{"compound": "Zr4CN3", "space_group": "Cmmm", "method": "DFT (r2SCAN)", "modulus of rigidity (G) [GPa]": 169, "modulus of elasticity in tension [GPa]": 416}